First-principles data

At the r2SCAN+rVV10 level, SiSeS (Ima2) shows a bulk modulus B of 16 GPa.

According to r2SCAN, hexagonal KRh2In9 (P6/mmm, No. 191) has an E_f of -0.37 eV per atom.

According to r2SCAN, LaRhPt (P-6m2) has an electron occupation of the 5d subshell per platinum atom of 8.9 and an occupied Pt 5d band center relative to the Fermi level of -3.15 eV.

At the r2SCAN level, tetragonal Ti2Mn2CoIrSi2 (P-4m2, No. 115) shows a mean Bader atomic volume of titanium of 8.5 Å^3, a mean Bader atomic volume of manganese of 11.5 Å^3, a mean Bader atomic volume of cobalt of 13.0 Å^3, a mean Bader atomic volume of iridium of 19.1 Å^3 and a mean Bader atomic volume of silicon of 12.3 Å^3.

At the r2SCAN level, pyrochlore praseodymium zirconate shows a V_zz at the Zr nucleus of 12.3 ×10²¹ V/m², an asymmetry parameter of the electric field gradient at Zr of 0.00, a magnitude of C_Q(Zr) of 52.5 MHz and a highest nuclear quadrupole resonance frequency of zirconium of 15.7 MHz.

According to r2SCAN, B82-Zr2Al has an atomic volume of 20.6 Å^3/atom.

According to r2SCAN, PuCoBC (P4/nmm) has an imaginary part of the interband dielectric function at 3 eV of 12 and an imaginary part of the interband dielectric function at 5 eV of 7.4.

According to r2SCAN+U+rVV10, trigonal RbCrVI6 (P312, No. 149) has an atomic volume of 40.3 Å^3/atom.